First-principles data

We ran RPBE//rev-vdW-DF2 on the elementary step cyclo[C(CHCH)CCCHCHCH]* → cyclo[C(CHC)CCCHCHCH]* + H* on the Mo(321) surface (remark: not checked against measurements) and found that its reaction energy (each species adsorbed separately) is -0.54 eV.

When the gas-phase dissociation TaMe → Ta + CH3 is calculated with PBE0-D3(BJ)//ωB97X-D3(BJ) (remark: not checked against measurements; an atom's spin-orbit lowering may be too small), the bond dissociation energy at 0 K is 2.54 eV.

When the reaction cyclo[CCH2CHCHCHCHCHCH]* → cyclo[CCHCHCHCHCHCHCH]* + H* on Al-terminated θ-CuAl2(001) is calculated with RPBE//rev-vdW-DF2, the activation barrier from the adsorbed reactant is 1.04 eV.

We ran r2SCAN+rVV10 on an unsupported 5-cation-layer (101) slab cleaved from ferroelectric o-ZrO2 (Pca21) (bulk polarization along c, pristine surfaces, named by the polarization of the unrelaxed slab) (remark: not checked against measurements) and found that its energy of the crystal that it was cut from relative to the bulk monoclinic (P21/c) phase is 34.8 meV per cation.